Computed values

Ti3PbB (space group No. 221), using the Ti3GaB cell parameters / DFT (r2SCAN) / density of electronic states g(E) within roughly 0.2 eV on either side of the Fermi level 0.646 states/eV per atom / maximum site-projected spin moment 0.000 μB
Ag2CuSiS4 (space group No. 82) / DFT-LDA / atomic volume 19 A^3/atom
ordered Si0.5Ge0.5O2 (space group No. 1), external pressure of 2 GPa / DFT (PBEsol) (remark: without LO-TO splitting) / maximum zone-center phonon frequency (no LO-TO splitting) 1086 cm-1
Rb2HgBi (space group Cmcm) / DFT (PBEsol) / lowest zone-center optical phonon frequency (negative if imaginary) -32.10 cm-1
BaSrCa2Bi2O (space group I4mm) / DFT (PBEsol) / Debye temperature from elastic constants 225.3 K
Ac2Lu2Te3S3 (space group No. 8) / hybrid DFT (HSE06) / density ρ 7.214 g/cm^3 / mean nearest-neighbour distance 2.861 Å / lattice parameter a 13.43 Å / b lattice parameter 4.182 Å / unit cell dimension c 10.52 Å / angle between the a and c axes of the conventional cell 91.81 degrees
Au2SnCuIn2 (space group No. 115) / hybrid DFT (HSE06) / bulk elastic modulus 74 GPa
Co3Si (space group No. 221), (111) biaxial strain, ε = -0.75% / TPSS / density of electronic states g(E) within roughly 0.2 eV on either side of the Fermi level 1.386 states/eV per atom / average v_F 1.681 10⁵ m/s / electron spin polarization in an energy window around E_F -65.35 % / maximum site-projected spin moment 1.040 μB
CsKSbH (space group P3m1) / DFT (r2SCAN) / atomic volume 39 A^3/atom
chalcopyrite zinc tin arsenide / vdW-DF2 / lowest zone-center optical phonon frequency (negative if imaginary) 54.38 cm-1
TiV2Sb (space group No. 40) / revTPSS / density of electronic states g(E) within roughly 0.2 eV on either side of the Fermi level 1.344 states/eV per atom
LaRuP (space group No. 129) / DFT (PBEsol) / formation energy per atom -1.1 eV per atom
La2AuAl7 (space group P4mm) / r²SCAN+rVV10 / atomic volume 21 A^3/atom
Hf3ZrCN3 (space group Immm) / rev-vdW-DF2 / density of electronic states g(E) within roughly 0.2 eV on either side of the Fermi level 0.260 states/eV per atom
La4Ag3Zn (space group No. 123), external pressure of 2 GPa / PET-OMAD-S (machine-learned potential) (remark: doubtful: it relaxed to a cell whose proportions differ from the given one's by over 8%) / lowest zone-center optical phonon frequency (negative if imaginary) 37.61 cm-1
NbPd3Zn2 (space group P4/mmm) / DFT (PBEsol) / density of electronic states g(E) within roughly 0.2 eV on either side of the Fermi level 0.394 states/eV per atom / VRH shear modulus G 72.88 GPa / Young's modulus (Voigt–Reuss–Hill average) 193.0 GPa / single-crystal elastic constant C11 296.5 GPa / single-crystal elastic constant C12 100.1 GPa / single-crystal elastic constant C13 157.9 GPa
Sr2CrNbO6 (space group No. 12), external pressure of 4 GPa / DFT (PBEsol) (remark: not the ground state) / maximum site-projected spin moment 2.316 μB
ZnHfN2 (space group P3m1), at 20 GPa / DFT (r2SCAN) / lattice parameter a 3.155 Å / unit cell dimension c 5.126 Å / density ρ 10.21 g/cm^3 / mean nearest-neighbour distance 1.967 Å / shortest Zn–neighbor distance in the first coordination shell 1.871 Å / longest Zn bond length in the first coordination shell 2.065 Å
W2NiAl3 (space group No. 166) / hybrid DFT (HSE06) / density of electronic states g(E) within roughly 0.4 eV on either side of the Fermi level 0.278 states/eV per atom
potassium hexafluorozirconate (space group No. 162) / SevenNet-l3i5 (machine-learned potential) / formation energy per atom -3.4 eV per atom
BaZnBO3F (space group No. 174) / PBEsol+U / average high-frequency dielectric constant 3.031 / n_avg (long-wavelength limit, mean over directions) 1.741 / optical birefringence (extraordinary minus ordinary) -0.049
Mg2Si2AsP3 (space group No. 5) / DFT (PBEsol) (remark: doubtful) / average high-frequency dielectric constant 9.215 / n_avg (long-wavelength limit, mean over directions) 3.036
ordered Hf0.75Zr0.25O2 (space group No. 6) / DFT (r2SCAN) / Hf–neighbour distance averaged over the 9 closest atoms 2.266 Å / Zr–neighbour distance averaged over the 9 closest atoms 2.272 Å
ordered AlP0.75As0.25 (space group No. 38), (010) in-plane biaxial strain of -4.5%, no out-of-plane cell relaxation / TASK / calculated minimum direct band gap 1.661 eV
K3NaS4O10 (space group No. 6) / DFT (PBEsol) / frequency of the highest optical mode at Γ in the computed cell 1156 cm-1
B2 PtAl (space group No. 221) / DFT (r2SCAN) / density ρ 12.79 g/cm^3 / mean nearest-neighbour distance 2.655 Å / lattice parameter a 3.066 Å / Al-site bond length averaged over the 8 nearest neighbours 2.655 Å; vs measured: PtAl (P213): density = 12.8 g/cm³ (X-ray)
TiAgAl2 (space group P-6m2) / PBEsol+DMFT / largest long-lived d-shell local moment in the paramagnetic state 0.199 μB / largest instantaneous d-shell magnetic moment 1.658 μB / mass enhancement m*/m 1.175
L12 NbRu3, +1% strain applied along the [001] axis / hybrid DFT (HSE06) / atomic volume 14 A^3/atom
Cs2Sn2BrCl5 (space group No. 8) / DFT (r2SCAN) / conduction-band effective mass 0.93 mₑ
SnPbSi2 (space group R3m) / DFT (r2SCAN) (remark: doubtful: the cell and its end members may not have kept one structure) / mixing enthalpy with respect to R3m SnSi3 and R3m SnPb3 159.2 meV/atom
ZrVNbN3 (space group No. 156) / DFT (PBEsol) / bulk elastic modulus 306 GPa
C2BiO3 (space group No. 12) / DFT-LDA (remark: doubtful: it relaxed to a cell whose proportions differ from the given one's by over 8%) / lowest zone-center optical phonon frequency (negative if imaginary) 31.59 cm-1